Calculated properties

With r2SCAN meta-GGA, we obtain for an O atom (bonded to 2 In and 1 Ga; 2.94 Å from the defect) at an O vacancy (charge 0; the missing O was bonded to 1 In and 2 Ga; nearest metals Ga at 1.7 Å, In at 2.0 Å, Ga at 2.1 Å, Ga at 3.0 Å and Zn at 3.3 Å) in a-InGaZnO$_{4}$ model prepared by cooling at 270 K/ps (remark: such values missed their lab check; a learned potential made the glass) a NQCC C_Q for ¹⁷O of 4.06 MHz and a η$_{Q}$ of 0.81.
With HSE06 on r2SCAN geometries, we obtain for an O atom (bonded to 3 Ga at 1.86 to 1.91 Å) in non-crystalline In-Ga oxide of metal composition In:Ga = 1:5 (defect-free, quenched sample 1) (remark: such values missed their lab check; a learned potential made the glass) a NQCC C_Q for ¹⁷O of 4.75 MHz.
Calculations on an O atom (bonded to 2 In and 1 Zn; 3.03 Å from the defect) at an O vacancy holding one H (charge -1; as H on metal; the missing O was bonded to 4 In; nearest metals In at 1.9 Å, In at 2.4 Å, In at 2.7 Å, In at 2.9 Å and In at 3.5 Å) in In-Ga-Zn oxide (amorphous, 2:1:1 metal atomic ratio) with HSE06 on r2SCAN geometries (remark: such values missed their lab check; a learned potential made the glass; it may ionize in a larger cell; metals trap two of the electrons, and in HSE06 such forms are almost never as stable as charge +1) yield a NQCC C_Q for ¹⁷O of 4.93 MHz.
With r2SCAN with semicore states, we obtain for an O atom (bonded to 4 Zn at 1.94 to 2.28 Å) in amorphous In-Zn oxide (In:Zn = 1:3) (defect-free, quenched sample 4) (remark: such values missed their lab check; a learned potential made the glass) a NQCC C_Q for ¹⁷O of 3.47 MHz.
Calculations on an O atom (bonded to 1 Ga and 3 Zn; 3.67 Å from the defect) at an O vacancy (charge +2; the missing O was bonded to 1 In, 1 Ga and 1 Zn; nearest metals Ga at 1.9 Å, In at 2.1 Å, Zn at 2.3 Å, Zn at 3.2 Å and Zn at 3.3 Å) in In-Ga-Zn oxide (amorphous, 1:1:4 metal atomic ratio) with HSE06 on r2SCAN geometries (remark: such values missed their lab check; a learned potential made the glass; includes a lasting rearrangement of the glass; the sign means little, as η is near 1) yield a NQCC C_Q for ¹⁷O of -2.54 MHz.
With LAK on r2SCAN geometries, we obtain for an O atom (bonded to 1 In, 1 Ga and 1 Zn at 1.84 to 2.09 Å) in In-Ga-Zn oxide (amorphous, 4:2:3 metal atomic ratio) (defect-free, quenched sample 1) (remark: such values missed their lab check; a learned potential made the glass) a NQCC C_Q for ¹⁷O of 3.98 MHz.
Calculations on an O atom (bonded to 2 In and 1 Ga; to 3 In and 1 Ga without the defect; 2.64 Å from the defect) at interstitial H (charge -1; as H on metal; nearest metals In at 1.9 Å, In at 2.0 Å, Ga at 2.8 Å, In at 3.0 Å and In at 3.1 Å) in In-Ga-Zn oxide (amorphous, 4:1:1 metal atomic ratio) with r2SCAN meta-GGA (remark: such values missed their lab check; a learned potential made the glass; usually not the lowest form at this charge) yield a NQCC C_Q for ¹⁷O of 4.36 MHz and a η$_{Q}$ of 0.33.
With HSE06 on r2SCAN geometries, we obtain for an O atom (bonded to 2 In, 1 Ga and 1 Zn; 3.96 Å from the defect) at interstitial H (charge +1; as a hydroxyl; nearest metals Zn at 2.3 Å, Zn at 2.5 Å, Ga at 2.5 Å, In at 2.9 Å and Ga at 3.0 Å) in In-Ga-Zn oxide (amorphous, 1:1:2 metal atomic ratio) (remark: such values missed their lab check; a learned potential made the glass) a NQCC C_Q for ¹⁷O of 4.33 MHz.
Calculations on an O atom (bonded to 1 In and 2 Ga; 2.97 Å from the defect) at an O vacancy (charge 0; the missing O was bonded to 1 In and 2 Ga; nearest metals Ga at 1.4 Å, In at 1.7 Å, Ga at 2.9 Å, Zn at 3.3 Å and Ga at 3.4 Å) in In-Ga-Zn oxide (amorphous, 1:2:1 metal atomic ratio) with r2SCAN meta-GGA (remark: such values missed their lab check; a learned potential made the glass) yield a NQCC C_Q for ¹⁷O of 5.38 MHz and a η$_{Q}$ of 0.49.
With r2SCAN meta-GGA, we obtain for an O atom (bonded to 1 In and 2 Ga at 1.84 to 2.12 Å) in In-Ga-Zn oxide (amorphous, 1:3:2 metal atomic ratio) (defect-free, quenched sample 5) (remark: such values missed their lab check; a learned potential made the glass) a NQCC C_Q for ¹⁷O of 6.03 MHz and a η$_{Q}$ of 0.29.
With HSE06 on r2SCAN geometries, we obtain for an O atom (bonded to 1 In and 2 Zn; 3.97 Å from the defect) at an O vacancy holding one H (charge +1; as H on metal; the missing O was bonded to 3 In and 1 Zn; nearest metals Zn at 2.2 Å, In at 2.2 Å, In at 2.3 Å, In at 2.3 Å and Zn at 3.4 Å) in non-crystalline In-Zn oxide of metal composition In:Zn = 2:1 (remark: such values missed their lab check; a learned potential made the glass) a NQCC C_Q for ¹⁷O of 4.16 MHz.
Calculations on an O atom (bonded to 1 In, 1 Ga and 2 Zn at 1.92 to 2.22 Å) in In-Ga-Zn oxide (amorphous, 3:1:2 metal atomic ratio) (defect-free, quenched sample 6) with r2SCAN with semicore states (remark: such values missed their lab check; a learned potential made the glass) yield a NQCC C_Q for ¹⁷O of 3.09 MHz.
With LAK on r2SCAN geometries, we obtain for an O atom (bonded to 2 In and 2 Zn at 1.95 to 2.30 Å) in non-crystalline In-Zn oxide of metal composition In:Zn = 1:5 (defect-free, quenched sample 1) (remark: such values missed their lab check; a learned potential made the glass) a NQCC C_Q for ¹⁷O of 2.46 MHz.
Calculations on an O atom (bonded to 3 Ga; to 1 In and 2 Ga without the defect; 2.08 Å from the defect) at an O vacancy (charge +2; the missing O was bonded to 4 Ga; nearest metals Ga at 2.1 Å, Ga at 2.1 Å, Ga at 2.1 Å, Ga at 2.2 Å and Ga at 3.3 Å) in amorphous In-Ga oxide (In:Ga = 1:2) with r2SCAN meta-GGA (remark: such values missed their lab check; a learned potential made the glass) yield a NQCC C_Q for ¹⁷O of 4.39 MHz and a η$_{Q}$ of 0.59.
Calculations on an O atom (bonded to 1 In and 3 Ga at 1.83 to 2.42 Å) in non-crystalline In-Ga oxide of metal composition In:Ga = 2:1 (defect-free, quenched sample 1) with HSE06 on r2SCAN geometries (remark: such values missed their lab check; a learned potential made the glass) yield a NQCC C_Q for ¹⁷O of -3.47 MHz.
With r2SCAN meta-GGA, we obtain for an O atom (bonded to 4 In and 1 Ga at 1.93 to 2.49 Å) in In-Ga-Zn oxide (amorphous, 2:2:1 metal atomic ratio) (defect-free, quenched sample 2) (remark: such values missed their lab check; a learned potential made the glass) a NQCC C_Q for ¹⁷O of 1.68 MHz and a η$_{Q}$ of 0.65.